Calculations on the (010) surface of Pd2GeSi [Pmc21] (12.6 Å film) with DFT-r2SCAN (remark: doubtful: it includes the strain energy of another functional's geometry) yield a specific surface energy of 1.60 J/m².